formula & symmetry & system & method & remark & result & experiment \\
\hline
tetragonal NbZn$_2$Ge & P4/mmm & - & DFT (PBEsol) & - & crystal density 8.200 g/cm³; nearest-neighbor distance averaged over all atoms 2.698 Å; unit cell dimension a 3.816 Å; cell length c 4.120 Å; Ge-site bond length averaged over the 12 nearest neighbours 2.771 Å & - \\
monoclinic Ir$_3$Se$_2$Te$_4$ & C2/m & - & DFT (PBEsol) & - & formation energy per atom -0.32 eV atom⁻¹ & - \\
rhombohedral NiMoF$_6$ & R$\bar{3}$ & uniaxial strain ε = +1.2% along [0001] & r2SCAN meta-GGA & - & atomic volume 12.6 Å^3/atom & - \\
BaCu2S2 & I4/mmm & -1.5% uniaxial strain along [110] & GLLB-SC & - & calculated band gap 2.08 eV & unstrained BaCu2S2 (phase not stated): band gap = 2.3 eV \\
tetragonal Ta$_5$RuGe$_2$ & P$\bar{4}$m2 & - & r2SCAN meta-GGA & - & atomic volume 16.3 Å^3/atom & - \\
orthorhombic Mo$_3$CAs & Cmcm & - & PET-OMAD-S (machine-learned potential) & without LO-TO splitting & highest Γ-point phonon frequency 798 cm-1 & - \\
CdI2-type hafnium disulphide & - & - & CHGNet 0.3.0+D3(BJ) (machine-learned potential) & - & atomic volume 21.9 Å^3/atom & - \\
tetragonal UGeS & I4/mmm & - & LDA+SOC & - & net spin moment 0.34 Bohr magnetons per atom & - \\
monoclinic Cs$_2$RbTl$_3$I$_6$ & C2/m & under biaxial strain of -1.2% in the (001) plane & r2SCAN meta-GGA & - & atomic volume 49.4 Å^3/atom & - \\
cubic MgMn$_2$O$_4$ (magnesium manganite) & Fd$\bar{3}$m & constrained to the MgNi$_2$O$_4$ lattice & r2SCAN meta-GGA & - & nearest-neighbor distance averaged over all atoms 1.930 Å; Mn-site bond length averaged over the 6 nearest neighbours 1.976 Å & - \\
Nb2Ta2SSe7 & P3m1 & - & optB88-vdW & - & mean density of states in a window of roughly ±0.4 eV centred on E$_F$ 0.530 states/eV per atom & - \\
tetragonal Ta$_3$V$_3$In$_2$ & I4mm & - & HSE06 hybrid DFT & - & atomic volume 17.0 Å^3/atom & - \\
Rb2NaLaF6 & I4/m & - & r2SCAN meta-GGA & doubtful & hole eff. mass (directional harmonic avg.) 7.961 m₀ & - \\
C4H8N2O2Se & P-1 & +1% biaxial strain in the (010) plane, other dimensions held & rVV10 & - & strain-induced change in total energy 0.248 meV per atom; mean in-plane stress σ$_∥$ (positive = tensile) 0.360 GPa & - \\
tetragonal ErPdAs$_2$ & P4/nmm & - & PET-OMat-S (machine-learned potential) & not the ground state & formation energy per atom -0.85 eV atom⁻¹ & - \\
rhombohedral CsTcF$_6$ & R$\bar{3}$m & under biaxial strain of +3% in the (0001) plane & r2SCAN meta-GGA & doubtful: two programs disagree under PBEsol & unit cell dimension a 5.806 Å; cell length c 15.26 Å; ε$_⊥$ (normal to the (0001) plane) -2.384 % & - \\
orthorhombic Mo$_3$NbCN$_3$ & Amm2 & - & WC & - & mean density of states in a window of roughly ±0.2 eV centred on E$_F$ 0.376 states/eV per atom & - \\
AgCdHgBSe4 & I-4 & +2% uniaxial strain along [100] & DFT (PBEsol) & - & calculated band gap 0.00 eV & - \\
orthorhombic Cu$_2$Se$_3$ & Cmcm & - & r2SCAN+rVV10 & - & R at 589 nm 41.46 %; refractive index n (λ = 589 nm) 2.220; optical extinction coefficient at a wavelength of 589 nm 2.191; refractive index n (λ = 193 nm) 1.850; optical extinction coefficient at a wavelength of 193 nm 1.526 & - \\
Ga3AlSe2S2 & P3m1 & - & HSE06+D3 & - & calculated band gap 2.17 eV & - \\
tetragonal LiCd$_2$GaS$_4$ & I$\bar{4}$ & under biaxial strain of +3% in the (001) plane & PBEsol+D3(BJ) & - & hole eff. mass (directional harmonic avg.) 0.484 m₀ & - \\
triclinic C$_{18}$H$_{10}$Cl$_2$O$_2$S$_2$ & P$\bar{1}$ & at 0.5 GPa & r2SCAN+D3(BJ) & doubtful & m$_e$* 5.28 m₀ & - \\
monoclinic Mg$_2$ZnCdO$_4$ & C2/m & - & DFT-LDA & doubtful: it includes the strain energy of another functional's geometry & formation energy per atom -2.18 eV atom⁻¹ & - \\
Ta2GaC & R-3m & - & MS2 & doubtful: it includes the strain energy of another functional's geometry & formation energy per atom -0.43 eV atom⁻¹ & - \\